DFT results

compound  space group  case  functional  remark  ω_max(Γ) [cm⁻¹]
MgHfO₃ (magnesium hafnate)  #161  -  r²SCAN  without LO-TO splitting  762
Ga₃InPSb₃  #156  ε_[11̄00] = -1%, uniaxial  r²SCAN  without LO-TO splitting  319
PdMoHf₂  #225  -  GGA-PBEsol  without LO-TO splitting  193
AuBa₂As  #225  -  HSE  without LO-TO splitting  99